Computed values

Task: estimate the rev-vdW-DF2 result for the band of the O-H stretch of OH bonded to Si (one mode per cell) at the reacting site after the step O-H* + SiH3(NiPr2) → O-SiH3* + HNiPr2 on α-cristobalite SiO2(101) with 4.9 single silanols per nm² (1.6 nm² cell) (remark: the product may have lower forms).
Answer: mean bond distance of the stretching bonds 0.973 angstrom

Q: What does r²SCAN+rVV10 give for the band of the Si-Si stretch of SiH2 bonded to Si (one mode per cell) at the reacting site after the step Si2H6(g) → Si2H5* + H* (at the two atoms of one dimer (bare Si and bare Si)) on bare Si(001) slab with the (2×1) reconstruction (2.4 nm² supercell) (remark: the product may have lower forms)?
A: The mean bond distance of the stretching bonds is 2.349 angstrom, the Cartesian spring constant between the bonded atoms along the internuclear axis is 9.2 eV/Å² and the relative contribution of the named vibration to the band is 70 %.

Task: estimate the r²SCAN+rVV10 result for the band of the N-H stretch of hydrogen-bonded NH2 bonded to two Si (2 modes per cell) at the reacting site after the step N-MoF5* + N2H4 → N-MoF4(NHNH2)* + HF (earlier: MoF6 binds at N-H and loses F as HF; one surface proton had also moved) on (0001)-oriented β-Si<sub>3</sub>N<sub>4</sub> with 6.0 NH<sub>2</sub> and 6.0 NH surface species per nm² (1.5 nm² supercell) (remark: the product may have lower forms).
Answer: mean bond distance of the stretching bonds 1.039 angstrom, Cartesian spring constant between the bonded atoms along the internuclear axis 31.5 eV/Å² and length of the H···N hydrogen bond 2.00 angstrom